DFT results

[rVV10] AuC4N3 [Ima2] (remark: doubtful: it relaxed to a cell whose proportions differ from the given one's by over 8%): lowest ω_opt(Γ) (< 0 if imaginary) = -110.7 1/cm
[DD-r2SCANH] MgAg2SiSe4 [Pmn2_1]: computed Eg (direct) = 2.394 eV
[LDA] CaS2 [I4/mcm]: hole effective mass mh* harmonically averaged over directions = 0.417 m_e, VRH shear modulus G = 42.74 GPa, polycrystalline Young's modulus (Hill) = 106.2 GPa, elastic stiffness c11 = 118.5 GPa, elastic stiffness c12 = 73.36 GPa
[r2SCAN] Hf4GaGeC2 [P-6m2]: E_f = -0.9 eV atom⁻¹
[r2SCAN] Ta7Pt [I4/mmm], -1% uniaxial strain along [100]: c lattice constant = 13.21 Å, calculated density = 17.39 g cm⁻³, mean NN distance = 2.801 Å, distance from platinum to the closest atom in its first coordination shell = 2.820 Å, maximum distance from Pt to its first-shell neighbors = 2.842 Å, mean transverse normal strain = 0.350 %
[SCAN] BaSr2Tl3S3Cl3 [Cm] (remark: doubtful: it includes the strain energy of another functional's geometry): mixing energy relative to SrTlSCl and BaTlSCl in the R3m structure = -0.437 meV/atom
[HSE06] MgSn2Bi2 [Cmc2_1]: E_f = 0.0 eV atom⁻¹
[GLLB-SC] ZrSnC2 [P3m1] (remark: doubtful): hole effective mass mh* harmonically averaged over directions = 0.872 m_e